clean Ge(100)-p(2×2) surface with asymmetric dimers, surface Ge atom (bonded to 3 Ge, and to Mg of the adsorbate; 0.2 Å below the adsorbate-free surface's top heavy atom; one of 2 alike) beside the adsorbed product of the step MgCp2 → Mg(C5H5)* + C5H5*, coverage 0.78 per nm² by r2SCAN on r2SCAN+rVV10 geometries (remark: the product may have lower forms) → Bader charge on Ge in the ground state -0.35 e, Bader charge of Ge with the core hole (hole charge included) -0.57 e, range (max − min) of Ge 3d5/2 shifts over like atoms in the initial-state approximation 0.06 eV
ZrC (Fm-3m, no. 225), germanium diffusion by exchange with a vacancy, on C's site, paired with a vacancy of C by r²SCAN → net Bader charge of the Ge atom in the transition state -0.79 e, local magnetic moment on Ge in the transition state 0 μ_B, transition-state relaxation volume 21.9 Å³, d_min(Ge-C) at the TS 1.95 Å